Compound; System; Method; Remark; Adsorption energy (negative values indicate binding) [eV]; Change in E_ads with respect to the pristine surface (positive = less strongly bound) [eV]
H₂ on Al/Ni-terminated NiAl(110) with 7.5 preadsorbed I atoms/nm²; in-plane cell area 0.94 nm²; rev-vdW-DF2; this method missed its lab check on clean surfaces; -0.06; -0.01